Pt4SeS3 [Pm-3m] by PBEsol (remark: doubtful: the cell and its end members may not have kept one structure) -> enthalpy of mixing ΔH_mix from the Fm-3m end members PtS and PtSe 28.75 meV/atom